DFT results

1. Al7N2P3As2 (Imm2), +3% uniaxial strain along [001]: PBEsol longest N–neighbour distance in the first coordination sphere 2.038 Å, avg. transverse strain ε_T -0.954 %
2. CrNb2CN2 (Immm): PBEsol longest N–neighbour distance in the first coordination sphere 2.274 Å
3. AlInN3Sc (Cm), -1.2% (001) biaxial strain: PBEsol longest N–neighbour distance in the first coordination sphere 2.370 Å, out-of-plane strain normal to (001) 1.147 %
4. ZrV4N5 (Immm), +2.4% uniaxial strain along [100]: r²SCAN longest N–neighbour distance in the first coordination sphere 2.277 Å, avg. transverse strain ε_T -0.690 %
5. WMoN2 (Pmm2), +1% uniaxial strain along [100]: r²SCAN longest N–neighbour distance in the first coordination sphere 2.228 Å, avg. transverse strain ε_T -0.228 %
6. ordered Ge0.5Si2.5N4 (Pm), +1.2% (010) biaxial strain: PBEsol longest N–neighbour distance in the first coordination sphere 1.858 Å, out-of-plane strain normal to (010) -0.503 %
7. AsB3GaN3 (Cm), 2 GPa: rev-vdW-DF2 longest N–neighbour distance in the first coordination sphere 1.579 Å, volumetric strain -4.578 %
8. ordered Ge1.5Si1.5N4 (Cc), -0.5% (100) biaxial strain: PBEsol longest N–neighbour distance in the first coordination sphere 1.859 Å, out-of-plane strain normal to (100) 0.339 %